First-principles data

[r2SCAN meta-GGA] amorphous In-Ga mixed oxide with a molar In-to-Ga ratio of 2:1, H atom (of a hydroxyl; nearest O at 0.979 and 1.89 Å; its O has In at 2.19 Å (which has 6 O), In at 2.34 Å (6 O), In at 2.49 Å (6 O)) at interstitial H (charge +1; as a hydroxyl; nearest metals In at 2.5 Å, In at 2.7 Å, In at 2.7 Å, In at 2.8 Å and In at 2.9 Å) (remark: such values missed their lab check, which had only other elements; a learned potential made the glass): ²H NMR quadrupolar coupling parameter C_Q = 0.251 MHz, electric field gradient asymmetry parameter = 0.05
[LAK on r2SCAN geometries] amorphous Ga-Zn mixed oxide with a molar Ga-to-Zn ratio of 1:2, H atom (of a hydroxyl; nearest O at 1.005 and 1.72 Å; its O has Ga at 1.94 Å (which has 4 O), Zn at 2.04 Å (4 O), Zn at 2.18 Å (2 O)) at interstitial H (charge -1; as a hydroxyl; nearest metals Ga at 2.5 Å, Zn at 2.6 Å, Zn at 2.7 Å, Zn at 2.8 Å and Ga at 2.8 Å) (remark: such values missed their lab check, which had only other elements; a learned potential made the glass; metals trap two of the electrons, and in HSE06 such forms are almost never as stable as charge +1): ²H NMR quadrupolar coupling parameter C_Q = 0.183 MHz, electric field gradient asymmetry parameter = 0.04
[LAK on r2SCAN geometries] amorphous In-Ga-Zn oxide (In:Ga:Zn = 1:4:1), H atom (neighbours Ga at 1.62 Å (which has 3 O), Zn at 1.76 Å (4 O); nearest O at 2.64 and 2.64 Å) at an O vacancy holding one H (charge +1; as H on metal; the missing O was bonded to 1 In, 2 Ga and 1 Zn; nearest metals Ga at 1.8 Å, Zn at 2.1 Å, Ga at 2.3 Å, In at 2.4 Å and Ga at 3.5 Å) (remark: such values missed their lab check, which had only other elements; a learned potential made the glass): ²H NMR quadrupolar coupling parameter C_Q = 0.078 MHz, electric field gradient asymmetry parameter = 0.28
[HSE06 on r2SCAN geometries] amorphous Ga-Zn mixed oxide with a molar Ga-to-Zn ratio of 2:1, H atom (neighbours Ga at 1.61 Å (which has 4 O), Zn at 2.11 Å (4 O); nearest O at 2.38 and 2.47 Å) at interstitial H (charge -1; as H on metal; nearest metals Ga at 1.6 Å, Zn at 2.1 Å, Ga at 2.3 Å, Ga at 2.9 Å and Ga at 3.1 Å) (remark: such values missed their lab check, which had only other elements; a learned potential made the glass; usually not the lowest form at this charge; includes a lasting rearrangement of the glass): ²H NMR quadrupolar coupling parameter C_Q = 0.065 MHz, electric field gradient asymmetry parameter = 0.25
[LAK on r2SCAN geometries] amorphous In-Zn mixed oxide with a molar In-to-Zn ratio of 1:3, H atom (neighbours In at 1.81 Å (which has 4 O), Zn at 1.94 Å (3 O), Zn at 2.20 Å (4 O); nearest O at 2.57 and 2.64 Å) at an O vacancy holding two H (charge +2; as one H on metal and a hydroxyl; the missing O was bonded to 1 In and 3 Zn; nearest metals In at 1.9 Å, Zn at 2.2 Å, Zn at 2.2 Å, Zn at 2.3 Å and In at 3.3 Å) (remark: such values missed their lab check, which had only other elements; a learned potential made the glass): ²H NMR quadrupolar coupling parameter C_Q = 0.047 MHz, electric field gradient asymmetry parameter = 0.51
[LAK on r2SCAN geometries] amorphous phase of In-Ga-Zn-O with 10:1:1 cation stoichiometry, H atom (neighbours In at 1.76 Å (which has 4 O), In at 2.25 Å (3 O); nearest O at 2.38 and 2.63 Å) at an O vacancy with one H 2.3 Å away (charge -1; as H on metal; the missing O was bonded to 3 In; the metals nearest to the vacant site are In at 1.5 Å, In at 1.9 Å, In at 2.3 Å, In at 3.1 Å and In at 3.5 Å) (remark: such values missed their lab check, which had only other elements; a learned potential made the glass; it may ionize in a larger cell; metals trap two of the electrons, and in HSE06 such forms are almost never as stable as charge +1): ²H NMR quadrupolar coupling parameter C_Q = 0.050 MHz, electric field gradient asymmetry parameter = 0.18
[r2SCAN meta-GGA] amorphous In-Ga-Zn oxide (In:Ga:Zn = 2:3:1), H atom (of a hydroxyl; nearest O at 1.001 and 1.66 Å; its O has Zn at 2.18 Å (which has 6 O), In at 2.20 Å (3 O), In at 2.28 Å (6 O)) at interstitial H (charge -1; as a hydroxyl; nearest metals Zn at 2.2 Å, In at 2.4 Å, In at 2.6 Å, In at 2.8 Å and Ga at 3.3 Å) (remark: such values missed their lab check, which had only other elements; a learned potential made the glass; metals trap two of the electrons, and in HSE06 such forms are almost never as stable as charge +1): ²H NMR quadrupolar coupling parameter C_Q = 0.194 MHz, electric field gradient asymmetry parameter = 0.08
[LAK on r2SCAN geometries] amorphous phase of In-Ga-Zn-O with 2:1:2 cation stoichiometry, H atom (neighbours In at 1.75 Å (which has 5 O); nearest O at 2.57 and 2.79 Å) at an O vacancy holding two H (charge +2; as one H on metal and a hydroxyl; the missing O was bonded to 2 In and 1 Zn; nearest metals In at 1.8 Å, Zn at 2.5 Å, Zn at 2.7 Å, In at 2.8 Å and Zn at 3.2 Å) (remark: such values missed their lab check, which had only other elements; a learned potential made the glass; the structure isn't a minimum in HSE06; includes a lasting rearrangement of the glass): ²H NMR quadrupolar coupling parameter C_Q = 0.057 MHz, electric field gradient asymmetry parameter = 0.15
[r2SCAN meta-GGA] amorphous In-Ga-Zn oxide (In:Ga:Zn = 3:1:2), H atom (of a hydroxyl; nearest O at 1.005 and 1.62 Å; its O has In at 2.08 Å (which has 6 O), In at 2.13 Å (6 O), Zn at 2.15 Å (5 O)) at interstitial H (charge +1; as a hydroxyl; nearest metals In at 2.5 Å, Ga at 2.5 Å, In at 2.6 Å, In at 2.7 Å and Zn at 2.8 Å) (remark: such values missed their lab check, which had only other elements; a learned potential made the glass): ²H NMR quadrupolar coupling parameter C_Q = 0.180 MHz, electric field gradient asymmetry parameter = 0.03
[r2SCAN meta-GGA] amorphous In-Ga mixed oxide with a molar In-to-Ga ratio of 1:2, H atom (neighbours Ga at 1.56 Å (which has 4 O); nearest O at 2.62 and 2.63 Å; H at 2.29 Å) at an O vacancy holding two H (charge 0; as two H on metals; the missing O was bonded to 3 Ga; nearest metals Ga at 1.9 Å, Ga at 2.3 Å, Ga at 2.4 Å, Ga at 2.9 Å and Ga at 3.0 Å) (remark: such values missed their lab check, which had only other elements; a learned potential made the glass): ²H NMR quadrupolar coupling parameter C_Q = 0.078 MHz, electric field gradient asymmetry parameter = 0.08
[r2SCAN meta-GGA] amorphous phase of In-Ga-Zn-O with 5:1:3 cation stoichiometry, H atom (neighbours In at 1.80 Å (which has 4 O), In at 1.93 Å (5 O); nearest O at 2.55 and 2.72 Å) at interstitial H (charge -1; as H on metal; nearest metals In at 1.8 Å, In at 1.9 Å, Zn at 2.8 Å, Ga at 2.9 Å and Zn at 3.2 Å) (remark: such values missed their lab check, which had only other elements; a learned potential made the glass; usually not the lowest form at this charge): ²H NMR quadrupolar coupling parameter C_Q = 0.070 MHz, electric field gradient asymmetry parameter = 0.18
[HSE06 on r2SCAN geometries] amorphous In-Ga mixed oxide with a molar In-to-Ga ratio of 1:5, H atom (neighbours Ga at 1.71 Å (which has 4 O), Ga at 1.74 Å (4 O); nearest O at 2.27 and 2.34 Å) at an O vacancy with one H 2.9 Å away (charge -1; as H on metal; the missing O was bonded to 4 Ga; the metals nearest to the vacant site are Ga at 1.4 Å, Ga at 1.5 Å, Ga at 2.4 Å, Ga at 3.5 Å and Ga at 3.8 Å) (remark: such values missed their lab check, which had only other elements; a learned potential made the glass; metals trap two of the electrons, and in HSE06 such forms are almost never as stable as charge +1): ²H NMR quadrupolar coupling parameter C_Q = 0.049 MHz, electric field gradient asymmetry parameter = 0.85
[LAK on r2SCAN geometries] low-density non-crystalline InGaZnO4 (mass density 5.53 g/cm³), H atom (of a hydroxyl; nearest O at 0.993 and 1.83 Å; its O has Ga at 1.90 Å (which has 5 O), Zn at 2.10 Å (4 O), Zn at 2.13 Å (4 O)) at interstitial H (charge +1; as a hydroxyl; nearest metals Ga at 2.3 Å, Zn at 2.4 Å, Zn at 2.5 Å, Zn at 2.5 Å and Ga at 2.9 Å) (remark: such values missed their lab check, which had only other elements; a learned potential made the glass): ²H NMR quadrupolar coupling parameter C_Q = 0.211 MHz, electric field gradient asymmetry parameter = 0.10
[r2SCAN meta-GGA] amorphous In-Zn mixed oxide with a molar In-to-Zn ratio of 1:5, H atom (neighbours Zn at 1.67 Å (which has 3 O), Zn at 1.70 Å (4 O); nearest O at 2.59 and 2.60 Å) at an O vacancy holding one H (charge -1; as H on metal; the missing O was bonded to 4 Zn; nearest metals Zn at 1.7 Å, Zn at 1.8 Å, Zn at 1.9 Å, Zn at 2.1 Å and Zn at 3.2 Å) (remark: such values missed their lab check, which had only other elements; a learned potential made the glass; it may ionize in a larger cell; metals trap two of the electrons, and in HSE06 such forms are almost never as stable as charge +1): ²H NMR quadrupolar coupling parameter C_Q = 0.082 MHz, electric field gradient asymmetry parameter = 0.05
[r2SCAN meta-GGA] amorphous In-Zn mixed oxide with a molar In-to-Zn ratio of 5:1, H atom (of a hydroxyl; nearest O at 1.000 and 1.55 Å; its O has Zn at 1.91 Å (which has 3 O), Zn at 1.96 Å (4 O)) at interstitial H (charge -1; as a hydroxyl; nearest metals Zn at 2.4 Å, Zn at 2.4 Å, Zn at 2.5 Å, In at 2.5 Å and In at 3.1 Å) (remark: such values missed their lab check, which had only other elements; a learned potential made the glass; metals trap two of the electrons, and in HSE06 such forms are almost never as stable as charge +1; includes a lasting rearrangement of the glass): ²H NMR quadrupolar coupling parameter C_Q = 0.187 MHz, electric field gradient asymmetry parameter = 0.01
[r2SCAN meta-GGA] amorphous phase of In-Ga-Zn-O with 3:2:1 cation stoichiometry, H atom (neighbours Zn at 1.64 Å (which has 3 O), In at 1.86 Å (5 O); nearest O at 2.56 and 2.61 Å) at interstitial H (charge -1; as H on metal; nearest metals Zn at 1.6 Å, In at 1.9 Å, In at 2.8 Å, Ga at 3.1 Å and In at 3.4 Å) (remark: such values missed their lab check, which had only other elements; a learned potential made the glass; usually not the lowest form at this charge; includes a lasting rearrangement of the glass): ²H NMR quadrupolar coupling parameter C_Q = 0.086 MHz, electric field gradient asymmetry parameter = 0.12
[r2SCAN meta-GGA] amorphous phase of In-Ga-Zn-O with 1:2:1 cation stoichiometry, H atom (neighbours Ga at 1.61 Å (which has 3 O), Zn at 1.78 Å (3 O); nearest O at 2.45 and 2.56 Å; H at 2.23 Å) at an O vacancy holding two H (charge 0; as two H on metals; the missing O was bonded to 2 Ga and 1 Zn; nearest metals Zn at 1.7 Å, Ga at 1.9 Å, Ga at 2.1 Å, Ga at 3.1 Å and Zn at 3.3 Å) (remark: such values missed their lab check, which had only other elements; a learned potential made the glass): ²H NMR quadrupolar coupling parameter C_Q = 0.079 MHz, electric field gradient asymmetry parameter = 0.24